Simulation summary

When Ag2HgGeS4 (Pc) is calculated with r²SCAN, the hydrogenic donor ionization energy ED is 11.9 meV, the orbit radius of a donor electron in the hydrogenic model is 47.3 angstrom and the static dielectric constant for point-charge screening is 12.8. When LiCuSc₂Se₄ (Pm, no. 6) is calculated with r2SCAN+rVV10, the hydrogenic donor ionization energy ED is 49.0 meV, the orbit radius of a donor electron in the hydrogenic model is 9.3 angstrom and the static dielectric constant for point-charge screening is 15.8. When ZnO (Immm) is calculated with r²SCAN, the hydrogenic donor ionization energy ED is 3.2 meV, the orbit radius of a donor electron in the hydrogenic model is 68.4 angstrom and the static dielectric constant for point-charge screening is 36.8. We ran r²SCAN on CdZnInAlAs₂S₂ (P2₁, no. 4) and found that its hydrogenic donor ionization energy ED is 15.9 meV, its orbit radius of a donor electron in the hydrogenic model is 42.3 angstrom and its static dielectric constant for point-charge screening is 10.7. When Mg2HgZnSe4 (I-42m) is calculated with r2SCAN+rVV10, the hydrogenic donor ionization energy ED is 22.7 meV, the orbit radius of a donor electron in the hydrogenic model is 31.7 angstrom and the static dielectric constant for point-charge screening is 10.0. When Na₂BaPb₂TeSe₃ (R3m, no. 160) is calculated with r2SCAN+rVV10, the hydrogenic donor ionization energy ED is 11.0 meV, the orbit radius of a donor electron in the hydrogenic model is 22.2 angstrom and the static dielectric constant for point-charge screening is 29.7. When LiGa4As3Se2 (I-4m2) is calculated with r2SCAN+rVV10, the hydrogenic donor ionization energy ED is 12.1 meV, the orbit radius of a donor electron in the hydrogenic model is 54.3 angstrom and the static dielectric constant for point-charge screening is 10.9. When Bi₂MgSe₄ (P4₁22, no. 91) is calculated with r²SCAN, the hydrogenic donor ionization energy ED is 1.6 meV, the orbit radius of a donor electron in the hydrogenic model is 63.1 angstrom, the shallow-acceptor binding energy (hydrogenic effective-mass model) is 3.0 meV, the hydrogenic acceptor radius is 34.9 angstrom and the static dielectric constant for point-charge screening is 69.2. We ran r²SCAN on Rb₄InHf₂SnTaO₁₂ (P3m1, no. 156) and found that its hydrogenic donor ionization energy ED is 62.9 meV, its orbit radius of a donor electron in the hydrogenic model is 7.5 angstrom and its static dielectric constant for point-charge screening is 14.7. We ran r2SCAN+rVV10 on Zn2In2GaAs3Te2 (C2) and found that its hydrogenic donor ionization energy ED is 4.4 meV, its orbit radius of a donor electron in the hydrogenic model is 121.7 angstrom and its static dielectric constant for point-charge screening is 13.3. When Zn₂InGaSb₂Te₂ (P1, no. 1) is calculated with r2SCAN+rVV10, the hydrogenic donor ionization energy ED is 4.7 meV, the orbit radius of a donor electron in the hydrogenic model is 111.0 angstrom and the static dielectric constant for point-charge screening is 13.9. We ran r²SCAN on InGa₆Al₅O₁₈ (P3, no. 143) and found that its hydrogenic donor ionization energy ED is 36.5 meV, its orbit radius of a donor electron in the hydrogenic model is 15.6 angstrom and its static dielectric constant for point-charge screening is 12.5.